Calculated properties

With r²SCAN, we obtain for the yttrium iron silicide YFe₄Si₆ in I-42m, tetragonal a number of 4d electrons per yttrium atom in filled states of 2.3, a centre of gravity of the occupied Y 4d states with respect to the Fermi energy of -3.25 eV, a number of 3d electrons per iron atom in filled states of 7.1, a centre of gravity of the occupied Fe 3d states with respect to the Fermi energy of -1.87 eV, a number of 3p electrons per silicon atom in filled states of 2.7 and a centre of gravity of the occupied Si 3p states with respect to the Fermi energy of -3.63 eV.

Calculations on the La-Mg-Pt-In compound La₃Mg₂Pt₃In in Amm2, orthorhombic with r²SCAN yield a number of 5d electrons per lanthanum atom in filled states of 2.3, a centre of gravity of the occupied La 5d states with respect to the Fermi energy of -2.42 eV, a number of 4f electrons per lanthanum atom in filled states of 0.2, a centre of gravity of the occupied La 4f states with respect to the Fermi energy of -2.04 eV, a number of 5d electrons per platinum atom in filled states of 9.1 and a centre of gravity of the occupied Pt 5d states with respect to the Fermi energy of -3.35 eV.

With r2SCAN+rVV10, we obtain for the thallium lanthanum plutonium sulfide Tl₃LaPu₂S₆ in C2/m, monoclinic a number of 6d electrons per plutonium atom in filled states of 2.0, a number of 5f electrons per plutonium atom in filled states of 5.3, a band center ε_5f − E_VBM of occupied Pu states of -0.58 eV, a number of 3p electrons per sulfur atom in filled states of 4.6 and a band center ε_3p − E_VBM of occupied S states of -2.75 eV.

Calculations on the thallium oxide Tl₄O₃ in P2₁/m, monoclinic with r2SCAN+rVV10 yield a number of 6s electrons per thallium atom in filled states of 1.4, a band center ε_6s − E_VBM of occupied Tl states of -4.29 eV, a number of 6p electrons per thallium atom in filled states of 0.9, a band center ε_6p − E_VBM of occupied Tl states of -3.33 eV, a number of 2p electrons per oxygen atom in filled states of 4.9 and a band center ε_2p − E_VBM of occupied O states of -2.51 eV.

With r²SCAN, we obtain for the La-Co-Pb compound La₆Co₁₃Pb in I4/mcm, tetragonal a number of 6s electrons per lead atom in filled states of 1.4, a centre of gravity of the occupied Pb 6s states with respect to the Fermi energy of -8.54 eV, a number of 6p electrons per lead atom in filled states of 3.0 and a centre of gravity of the occupied Pb 6p states with respect to the Fermi energy of -1.67 eV.

With r2SCAN+rVV10, we obtain for SrPo in Fm-3m a number of 6p electrons per polonium atom in filled states of 5.4 and a band center ε_6p − E_VBM of occupied Po states of -1.38 eV.

Calculations on CaLa₂S₄ (calcium lanthanum sulphide) in Pnma, orthorhombic with r2SCAN+rVV10 yield a number of 5d electrons per lanthanum atom in filled states of 1.8, a number of 4f electrons per lanthanum atom in filled states of 0.2, a band center ε_4f − E_VBM of occupied La states of -0.99 eV, a number of 3p electrons per sulfur atom in filled states of 4.9 and a band center ε_3p − E_VBM of occupied S states of -1.45 eV.

With r²SCAN, we obtain for K₂PbO₃ (potassium metaplumbate) in Cmc2₁, orthorhombic a number of 3p electrons per potassium atom in filled states of 6.0, a band center ε_3p − E_VBM of occupied K states of -11.81 eV, a number of 6s electrons per lead atom in filled states of 1.0, a band center ε_6s − E_VBM of occupied Pb states of -6.21 eV, a number of 6p electrons per lead atom in filled states of 1.0 and a band center ε_6p − E_VBM of occupied Pb states of -2.36 eV.

Calculations on the Sr-Ga-Sn compound Sr₂GaSn in P2₁/m, monoclinic with r²SCAN yield a number of 5p electrons per tin atom in filled states of 3.6 and a centre of gravity of the occupied Sn 5p states with respect to the Fermi energy of -1.61 eV.

Calculations on YAg4Al8 in I4/mmm with r²SCAN yield a number of 4d electrons per yttrium atom in filled states of 2.4, a centre of gravity of the occupied Y 4d states with respect to the Fermi energy of -2.46 eV, a number of 4d electrons per silver atom in filled states of 9.7, a centre of gravity of the occupied Ag 4d states with respect to the Fermi energy of -6.58 eV, a number of 3p electrons per aluminum atom in filled states of 2.3 and a centre of gravity of the occupied Al 3p states with respect to the Fermi energy of -4.26 eV.

With r²SCAN, we obtain for the actinium zinc silicide Ac₂Zn₆Si₃ in P-62m, hexagonal a number of 3p electrons per silicon atom in filled states of 3.6 and a centre of gravity of the occupied Si 3p states with respect to the Fermi energy of -3.43 eV.

Calculations on the Sr-Mg-In compound Sr₄MgIn in C2/c, monoclinic with r²SCAN yield a number of 5s electrons per indium atom in filled states of 1.7, a centre of gravity of the occupied In 5s states with respect to the Fermi energy of -5.08 eV, a number of 5p electrons per indium atom in filled states of 3.7 and a centre of gravity of the occupied In 5p states with respect to the Fermi energy of -0.91 eV.

Calculations on the cobalt nickel arsenide Co₆NiAs₄ in P-6m2, hexagonal with r²SCAN yield a number of 3d electrons per cobalt atom in filled states of 8.0, a centre of gravity of the occupied Co 3d states with respect to the Fermi energy of -1.96 eV, a number of 3d electrons per nickel atom in filled states of 8.9, a centre of gravity of the occupied Ni 3d states with respect to the Fermi energy of -1.58 eV, a number of 4s electrons per arsenic atom in filled states of 1.6 and a centre of gravity of the occupied As 4s states with respect to the Fermi energy of -12.56 eV.

Calculations on the bismuth telluride Bi₂Te in P-3m1, trigonal with r2SCAN+rVV10 yield a number of 5p electrons per tellurium atom in filled states of 4.3 and a centre of gravity of the occupied Te 5p states with respect to the Fermi energy of -3.16 eV.

With r2SCAN+rVV10, we obtain for As1 Bi3 Se3 in P2₁/m, monoclinic a number of 6s electrons per bismuth atom in filled states of 1.9, a band center ε_6s − E_VBM of occupied Bi states of -10.54 eV, a number of 6p electrons per bismuth atom in filled states of 2.4, a number of 4s electrons per arsenic atom in filled states of 1.7, a band center ε_4s − E_VBM of occupied As states of -10.32 eV and a number of 4p electrons per arsenic atom in filled states of 3.7.

Calculations on the magnesium ruthenium tin germanide Mg₂Ru₂SnGe in P4mm, tetragonal with r²SCAN yield a number of 4d electrons per ruthenium atom in filled states of 7.7, a centre of gravity of the occupied Ru 4d states with respect to the Fermi energy of -1.93 eV, a number of 5s electrons per tin atom in filled states of 1.5, a centre of gravity of the occupied Sn 5s states with respect to the Fermi energy of -7.66 eV, a number of 5p electrons per tin atom in filled states of 3.2 and a centre of gravity of the occupied Sn 5p states with respect to the Fermi energy of -2.84 eV.